First-principles data

- tetragonal NbAl₃ (niobium trialuminide) in I4/mmm, Au substituting for Nb, rich limits set by the pure elements or spontaneous vacancies, ignoring other compounds: PBEsol on r2SCAN geometries (remark: not checked against measurements) defect formation energy of dissolved Au, Nb-rich chemical potentials, bulk Au reference 1.77 eV, defect formation energy of dissolved Au, Al-rich chemical potentials, bulk Au reference 0.07 eV
- hexagonal Re (rhenium) in P6₃/mmc, W substituting for Re at the I2 intrinsic stacking fault on (0001): r2SCAN (remark: this method missed its lab check) change in fault energy per 1% of sites, estimated for a dilute random solid solution -15.7 mJ/m²
- (101) face of α-cristobalite (SiO₂) bearing 4.9 single silanols (≡Si–OH) per square nanometre, reaction O-Mg(C5H5)* + H2 → O-MgH* + CpH (co-reactant's ligand exchange; following O-H* + MgCp2 → O-Mg(C5H5)* + CpH; the grafted Mg is bonded to one O and one OH of the surface), 1.63 nm² cell: HSE06-D3(BJ)//r2SCAN+rVV10 with a CCSD(T) cluster correction (remark: r2SCAN+rVV10 missed its lab check on barriers) intrinsic activation energy (adsorbed state to transition state) 1.35 eV, transition-state energy relative to the separated reactants 1.29 eV, backward activation energy from the adsorbed product complex 0.71 eV, overall ΔE‡ including the desorption step (greatest rise from any state to any that follows it) 1.35 eV
- CCHCHCC_ads → CHCHC_ads + C2_ads on ScSi(010) (Sc/Si-term., c < a < b): harmonic transition-state theory on r2SCAN+rVV10//rev-vdW-DF2 (remark: the same calculation in rev-vdW-DF2 missed its lab check on barriers) base-10 logarithm of the forward reaction rate constant in s⁻¹ at 200 °C 3.1, base-10 logarithm of the forward reaction rate constant in s⁻¹ at 300 °C 4.9, base-10 logarithm of the forward reaction rate constant in s⁻¹ at 400 °C 6.1, log10 of the site-normalized backward rate constant in s⁻¹ at unit coverages, 300 °C 1.7
- Si transport along the Σ7 symmetric tilt grain boundary of fcc Rh (boundary plane (321), tilt axis [1̄11]): RPBE (remark: the same calculation in r2SCAN missed its lab check) migration energy of the substitutional silicon–rhodium vacancy complex along [1̄11] 1.21 eV, migration energy of the substitutional silicon–rhodium vacancy complex along [14̄5] 1.35 eV, migration energy of the Si interstitial or interstitialcy along [14̄5] 2.21 eV
- amorphous oxide of In and Ga in the atomic ratio 2:1, O atom (bonded to 1 In and 2 Ga; to 2 In and 2 Ga without the defect; 2.74 Å from the defect) at interstitial H (charge -1; as H on metal; nearest metals Ga at 1.6 Å, In at 2.1 Å, In at 2.6 Å, In at 3.2 Å and In at 3.5 Å): LAK on r2SCAN geometries (remark: such values missed their lab check; a learned potential made the glass; usually not the lowest form at this charge; the sign means little, as η is near 1) electric quadrupole coupling constant C_Q of the O-17 nucleus -3.96 MHz
- free film of α-PbO2-type (Pbcn) GeO2, with water at a chemical potential of -1.5 eV from a free molecule's energy at 0 K, from bulk and surface energies alone: LDA on r2SCAN+rVV10 geometries (remark: the same calculation in r2SCAN+rVV10 missed its lab check; rough under about 2 nm) thickness below which it is more stable than the rutile (P42/mnm) phase (at that phase's density) 0.71 nm
- a Si dangling bond (backed by three Si) with added Cl near the interface of SiO2 on Si0.75Ge0.25(001) strained to Si, 0.8 Å into the Si0.75Ge0.25 from interface 2: r2SCAN (remark: one site in one model; shallow levels aren't counted; a lower structure may be missing) stable charge state q for E_F anywhere in the Si₀.₇₅Ge₀.₂₅ band gap 0.00 e